Computed values

K2NaYCl6 (R-3), +3% biaxial strain in the (0001) plane, other dimensions held
functional: SevenNet-0 (machine-learned potential)
energy difference ΔE with respect to the unstrained lattice: 6.477 meV atom⁻¹
average in-plane stress (tensile positive): 1.048 GPa

Cu3Pd3In2SnSb (Pm), under biaxial strain of +0.5% in the (001) plane
functional: PBEsol
remark: doubtful
energy difference ΔE with respect to the unstrained lattice: 0.413 meV atom⁻¹

La2CuAu3Sn4 (P-4m2), under biaxial strain of -0.8% in the (110) plane
functional: MACE-MPA-0 (machine-learned potential)
energy difference ΔE with respect to the unstrained lattice: 0.970 meV atom⁻¹
average in-plane stress (tensile positive): -0.796 GPa

CsAlAsH (P3m1), +1.6% biaxial strain in the (0001) plane
functional: PET-OMat-S+D3(BJ) (machine-learned potential)
energy difference ΔE with respect to the unstrained lattice: 3.045 meV atom⁻¹
average in-plane stress (tensile positive): 1.200 GPa

rorisite (CaFCl), under biaxial strain of -2.4% in the (001) plane
functional: PET-OMAD-S (machine-learned potential)
energy difference ΔE with respect to the unstrained lattice: 5.098 meV atom⁻¹
average in-plane stress (tensile positive): -2.085 GPa

KSbF6 (Fm-3m), [001] axis strained by +1.5%, remaining dimensions unchanged
functional: PET-MAD-S 1.6+D3(BJ) (machine-learned potential)
energy difference ΔE with respect to the unstrained lattice: 0.811 meV atom⁻¹
longitudinal stress in uniaxial tension (+) or compression (−): 0.721 GPa

Ti2Cr (I4/mmm), -3% biaxial strain in the (001) plane
functional: MACE-MPA-0 (machine-learned potential)
energy difference ΔE with respect to the unstrained lattice: 17.63 meV atom⁻¹
average in-plane stress (tensile positive): -6.557 GPa

CuAl2S3I (Cm), uniaxial strain ∥ [100]: +1.5%
functional: PET-MAD-S 1.6 (machine-learned potential)
energy difference ΔE with respect to the unstrained lattice: 1.172 meV atom⁻¹
longitudinal stress in uniaxial tension (+) or compression (−): 1.138 GPa

MgV2P2O10 (C2/m), uniaxial strain ∥ [010]: -1%
functional: PET-OMat-S (machine-learned potential)
energy difference ΔE with respect to the unstrained lattice: 0.923 meV atom⁻¹
longitudinal stress in uniaxial tension (+) or compression (−): -2.490 GPa

MnFe6Co (P4/mmm), [001] axis strained by +1.5%, remaining dimensions unchanged
functional: SevenNet-l3i5 (machine-learned potential)
energy difference ΔE with respect to the unstrained lattice: 0.776 meV atom⁻¹
longitudinal stress in uniaxial tension (+) or compression (−): 1.434 GPa

La2Pd3Au4 (Fmmm), under biaxial strain of -1% in the (100) plane
functional: PET-OMat-S (machine-learned potential)
energy difference ΔE with respect to the unstrained lattice: 2.694 meV atom⁻¹
average in-plane stress (tensile positive): -2.137 GPa

LiBa4Bi3O12 (Im-3m), uniaxial strain ∥ [111]: +1%
functional: PBEsol
energy difference ΔE with respect to the unstrained lattice: 0.596 meV atom⁻¹
longitudinal stress in uniaxial tension (+) or compression (−): 1.334 GPa